According to LDA, a 2D form of Mo1 Se6 V2 (No. 12) (2 layers) (remark: doubtful) has a density of states within about 0.2 eV of the Fermi level of 0.376 states/eV per atom.
According to HSE06, the hexagonal tantalum disilicide (11-20) surface (10.3 Å film) (remark: doubtful: it includes the strain energy of another functional's geometry) has a surface energy of 2.50 J/m2.